CaSr₂SbBr₂Cl in P4/mmm
functional: DFT (r2SCAN)
electron band mass: 0.42 m0

OI₂ in I4₁/amd
functional: r2SCAN+D3(BJ)
mass density: 5.330 g cm⁻³
mean NN distance: 2.081 Å
length of lattice vector a: 8.481 Å
lattice constant c: 9.349 Å
mean first-shell distance ⟨R⟩ for the I site: 2.081 Å

Zn₃MgS₃Te in P3m1
functional: PET-OMAD-S+D3(BJ) (machine-learned potential)
lowest optical phonon frequency at Γ (imaginary shown as negative): 35.75 cm^-1
mean κ_lat (T = 300 K): 5.085 W/m·K
phonon thermal conductivity κph in the plane normal to c at 300 K: 6.180 W/m·K
lattice thermal conductivity κL along c at 300 K: 2.895 W/m·K
mean phonon thermal conductivity κph at 300 K, excluding phonon-isotope scattering: 5.285 W/m·K

SnGe₃S₂Se₂ in R3m
functional: DFT-LDA
shear modulus (VRH average): 33.85 GPa
VRH-averaged elastic modulus E: 83.66 GPa
elastic constant C11: 118.7 GPa
elastic constant C12: 28.03 GPa
elastic constant C13: 35.31 GPa
elastic constant C33: 60.74 GPa

AgHfNbO₅ (silver hafnium niobium oxide) in C2/c
functional: DFT (r2SCAN)
formation energy per atom: -2.63 eV per atom

Zn₂NF in I4₁/amd
functional: hybrid DFT (HSE06)
computed electronic band gap: 1.66 eV
measured: Zn2NF (phase not stated): band gap = 2.8 eV

Co₂AgSi₂ (cobalt silver silicide) in P4/mbm, at the lattice parameters of Co₂CuSi₂
functional: LAK
computed electronic band gap: 0.00 eV

Al₄InAsSb₄ in R3m
functional: DFT (PBEsol)
lowest optical phonon frequency at Γ (imaginary shown as negative): 29.58 cm^-1

AuCs₄HCl₂ in P2/m, uniaxial strain ε = +1% along [010]
functional: hybrid DFT (HSE06)
computed electronic band gap: 3.27 eV

Zr₂N₂O in I4/mmm
functional: DFT (PBEsol)
shear modulus (VRH average): 38.69 GPa
VRH-averaged elastic modulus E: 107.2 GPa
elastic constant C11: 189.8 GPa
elastic constant C12: 131.7 GPa
elastic constant C13: 128.0 GPa

AuBiF₄ (gold bismuth fluoride) in I4₁/amd
functional: r2SCAN+D4
lowest optical phonon frequency at Γ (imaginary shown as negative): -35.85 cm^-1
mean high-frequency relative permittivity: 3.604
static refractive index n(0) averaged over directions: 1.899
extraordinary minus ordinary refractive index: 0.004

In2Ga2TeSe2S in Cm
functional: rVV10
bulk modulus B: 27 GPa